{"formula": "Hf4N5", "sg": "R-3m", "case": "(0001) surface", "xc": "r2SCAN meta-GGA", "remark": "on (0001), O next to Hf, H to N", "r2SCAN final-state (FS) energy of H2O split into neighbouring adsorbates [eV]": -1.48}
{"formula": "Ba3SrSn2RuO10", "sg": "No. 36", "case": "(113) face", "xc": "r2SCAN meta-GGA", "remark": "on the second side of (113), O next to Ba and Sr, H to O", "r2SCAN final-state (FS) energy of H2O split into neighbouring adsorbates [eV]": -1.16}
{"formula": "MgTi2N2", "sg": "P4/nmm", "case": "(001) surface", "xc": "r2SCAN meta-GGA", "remark": "on (001), O next to Mg, H to Ti", "r2SCAN final-state (FS) energy of H2O split into neighbouring adsorbates [eV]": -1.88}
{"formula": "Mo3OsPt2", "sg": "No. 51", "case": "(001) face", "xc": "r2SCAN meta-GGA", "remark": "on (001), next to Mo and Pt", "r2SCAN final-state (FS) energy of H2O split into neighbouring adsorbates [eV]": -0.91}